Calculated properties

According to rev-vdW-DF2, the band of the N-H stretch of NH bonded to C and two Mo (one mode per cell) at the reacting site after the step aniline → NHPh* + H* (aniline dissociates at a bond to H) on uncovered (110) face of molybdenum (supercell cross-section 1.1 nm²) (remark: the product may have lower forms) has an average length of the stretching bonds of 1.029 Å. According to rev-vdW-DF2, the reaction HF* → F* + H* on Si-terminated IrSi(011) (axes b < a < c) precovered with 10.2 F per nm² (1.57 nm² cell) (remark: this method missed its lab check on clean surfaces' barriers; the layer has a lower arrangement that the search missed; the surface itself rearranges; counts from the reactant's rearranged layer; the search may have missed a lower arrangement of the layer; may include a further rebuilding of the surface) has a transition-state level on the energy profile, with the gas-phase reactant as zero of 0.52 eV and a coverage-induced shift of the transition-state energy from its clean-surface value, both relative to the gas phase of 0.69 eV.